Calculated properties

At the r2SCAN+rVV10 level, a gain peak (mostly the Si-H stretch of SiH3 bonded to Si) in the infrared difference spectrum (after less before, reacting groups only, field normal to the surface, 20 cm-1 line width) of the step SiH4(g) → SiH3* + H* (at the two atoms of one dimer (bare Si and bare Si)) on clean Si0.5Ge0.5(001)-2×1 (cell covering 2.5 square nanometres) (remark: not checked against measurements; this method's intensities are noisy on Si and Ge, and weak ones by twofold or more; the product may have lower forms) shows a ΔIIR gained per cell (equal-height single line) of 22 km/mol.

At the r2SCAN-D4//ωB97X-D3(BJ) level, gaseous TaHCl2 (name: dichlorohydridotantalum) (remark: not checked against measurements; a ground state's spin is unsure) shows an adiabatic electron affinity of 1.10 eV and a vertical detachment energy of the anion of 1.51 eV.